(2×1)-reconstructed Si(100) surface with one Si–OH and one Si–H per dimer, all Si–OH on the same side of the row, surface Si atom (bonded to H and 2 Si, and to O of the adsorbate; 1.4 Å below the adsorbate-free surface's top heavy atom) beside reacted N2O (split into N2 (with no bond to the surface) and O (on Si)), coverage 0.85 per nm²; PBEsol ΔSCF on r2SCAN+rVV10 geometries (remark: other products may be lower); Si 2p3/2 BE (vs. E_vac of the adsorbate-free surface, one-point calibration to experiment) 104.79 eV; binding energy offset of the silicon 2p3/2 photoemission peak from the substrate's own peak 1.08 eV